First-principles data

Task: estimate the r2SCAN result for the (101) GdNa$_{2}$Cl$_{5}$ surface (Pnma, #62).
Answer: ionization potential (IP) 7.42 eV

Task: estimate the r2SCAN+rVV10 result for Ti$_{5}$KTe$_{10}$ (P$\bar{1}$, #2) (remark: the magnetic order is undecided).
Answer: net magnetization 0.09 Bohr magnetons per atom

Task: estimate the HSEsol result for SrCa7Sc16Se32 (C2/m).
Answer: calculated density 4.30 g/cm³ and E$_{compound}$ − E$_{competing}$ phases 14 meV atom⁻¹

Q: What does r2SCAN+rVV10 give for the (11-20) surface of Hf9Re4O3 (P63/mmc)?
A: The γ$_{surf}$ is 2.48 J/m².

Q: What does r2SCAN, against HSE06's band edges give for interstitial Be in X2-Y$_{2}$SiO$_{5}$ (C2/c, #15)?
A: The defect donor level below the conduction band edge is 1.04 eV, the acceptor transition level relative to the valence band maximum is 5.47 eV and the deepest defect level measured from the nearest band edge is 1.09 eV.

Task: estimate the r2SCAN result for WMg$_{3}$N$_{4}$ (Pmn2$_{1}$, #31).
Answer: net magnetization 0.00 Bohr magnetons per atom

Q: What does r2SCAN give for Mo$_{5}$SrO$_{8}$ (P2$_{1}$/c, #14)?
A: The volume per atom is 11.7 Å^3/atom.

Q: What does r2SCAN+rVV10 give for the (110) surface of Cs3PdBr5 (P4/mbm)?
A: The γ$_{surf}$ is 0.23 J/m².